Calculated properties

We ran hybrid DFT (HSE06) on SnC2N4 (space group Pn-3m) and found that its theoretical band gap is 5.13 eV.
We ran DFT-PBEsol on AgZnAsSe4 (space group I-4) and found that its incompressibility is 40 GPa.
When NaSc2BiO6 (space group R3) (under an applied pressure of 8 GPa) is calculated with hybrid DFT (HSE06), the theoretical band gap is 3.69 eV.
We ran PET-OMat-S (machine-learned potential) on Ti2Ru3 (space group I4/mmm) and found that its lowest q = 0 optical phonon frequency ν_opt (minus sign if imaginary) is 47.51 cm^-1.